Calculated properties

Task: estimate the r2SCAN+rVV10 result for melt-quenched amorphous germanium-arsenic-selenium-sulfur (32 at.% Ge, 28 at.% As, 22 at.% Se and 18 at.% S) (remark: a learned potential made the glass).
Answer: mass density 4.269 g cm⁻³, elastic modulus (E) 27.9 GPa, average coordination number 2.91, average nearest-neighbor bond length 2.400 Å and formation energy per atom (E_form) -0.0874 eV atom⁻¹